First-principles data

* unsupported 8-cation-layer (011) slab cleaved from ferroelectric o-HfO2 (Pca21), polar axis: c, adsorbed HF: 3 per face, cell area: 37 Å²: r²SCAN+rVV10 (remark: not checked against measurements) effective coordination number in cation layer 7 (counted from the polarization's positive face) 6.7, effective coordination number in cation layer 8 (counted from the polarization's positive face) 6.5